Task: estimate the r2SCAN result for Pb2HfMgO6 (space group No. 216).
Answer: enthalpy of formation -1.9 eV/atom

Q: What does SevenNet-0+D3(BJ) (machine-learned potential) give for CsCdCO3H (space group P-6m2) (remark: doubtful: it relaxed to a cell whose proportions differ from the given one's by over 8%)?
A: The enthalpy of formation is -1.1 eV/atom.

Q: What does rev-vdW-DF2 give for BAl3P2As2 (space group No. 35) (remark: doubtful: it includes the strain energy of another functional's geometry)?
A: The enthalpy of formation is -0.3 eV/atom.

Task: estimate the vdW-DF-cx result for PtVTiSe6 (space group No. 8) (remark: doubtful: it includes the strain energy of another functional's geometry).
Answer: enthalpy of formation -0.7 eV/atom

Q: What does PET-OMAD-S (machine-learned potential) give for Ca2AgAuAs2 (space group Amm2)?
A: The enthalpy of formation is -0.8 eV/atom.

Q: What does PET-OMat-S (machine-learned potential) give for AuSi4P2 (space group No. 12)?
A: The enthalpy of formation is 0.1 eV/atom.

Task: estimate the MACE-MPA-0 (machine-learned potential) result for Fe3Ti (space group No. 221).
Answer: enthalpy of formation -0.1 eV/atom

Task: estimate the HSE06 result for Lu2YLa3O9 (space group No. 156).
Answer: enthalpy of formation -3.6 eV/atom

Q: What does PET-OMat-S (machine-learned potential) give for Re3Se2Te4 (space group No. 156) (remark: doubtful: it includes the strain energy of another functional's geometry)?
A: The enthalpy of formation is 0.1 eV/atom.

Q: What does rev-vdW-DF2 give for TiZrPtSe6 (space group No. 8)?
A: The enthalpy of formation is -0.9 eV/atom.

Q: What does SevenNet-0+D3(BJ) (machine-learned potential) give for ordered Rb0.5Li1.5S (space group No. 12)?
A: The enthalpy of formation is -1.4 eV/atom.

Task: estimate the MACE-MPA-0 (machine-learned potential) result for MgCdZn2O4 (space group P3m1).
Answer: enthalpy of formation -1.7 eV/atom